1. NbNi4Pd [F-43m, cubic]: r²SCAN relative change in magnetic moment per unit volumetric strain, (dM/M)/(dV/V) 3.57, inverse volume compressibility 231 GPa
2. FeIr2Rh5 [I4/mmm, tetragonal]: r²SCAN relative change in magnetic moment per unit volumetric strain, (dM/M)/(dV/V) 0.57, inverse volume compressibility 278 GPa
3. CrSO4·5H2O [P-1]: r2SCAN+U+rVV10 relative change in magnetic moment per unit volumetric strain, (dM/M)/(dV/V) 0.01, inverse volume compressibility 31.8 GPa
4. EuNaS2 [R-3m, rhombohedral]: r²SCAN relative change in magnetic moment per unit volumetric strain, (dM/M)/(dV/V) 0.09, inverse volume compressibility 40.5 GPa
5. B2CaCo2N [I4/mmm, tetragonal]: r²SCAN relative change in magnetic moment per unit volumetric strain, (dM/M)/(dV/V) 3.76, inverse volume compressibility 173 GPa
6. La3Sb2Sc [Immm, orthorhombic]: r2SCAN+rVV10 relative change in magnetic moment per unit volumetric strain, (dM/M)/(dV/V) 2.09, inverse volume compressibility 54.1 GPa
7. Ca3Y5 [P4/mmm, tetragonal]: r²SCAN relative change in magnetic moment per unit volumetric strain, (dM/M)/(dV/V) 0.19, inverse volume compressibility 28.4 GPa
8. Sc4CoRu3 [I4/mmm]: r²SCAN relative change in magnetic moment per unit volumetric strain, (dM/M)/(dV/V) 2.49, inverse volume compressibility 131 GPa
9. Ni3Pt4Si [I4/mmm, tetragonal]: r²SCAN relative change in magnetic moment per unit volumetric strain, (dM/M)/(dV/V) 2.40, inverse volume compressibility 231 GPa
10. Al2CFe2Y [P4/mmm, tetragonal]: r²SCAN relative change in magnetic moment per unit volumetric strain, (dM/M)/(dV/V) 1.68, inverse volume compressibility 124 GPa
11. CrMn5V4 [P4/mmm, tetragonal]: r²SCAN relative change in magnetic moment per unit volumetric strain, (dM/M)/(dV/V) 1.42, inverse volume compressibility 90.3 GPa
12. Ca2CoLaSr [P4/mmm, tetragonal]: r²SCAN relative change in magnetic moment per unit volumetric strain, (dM/M)/(dV/V) 2.15, inverse volume compressibility 22.8 GPa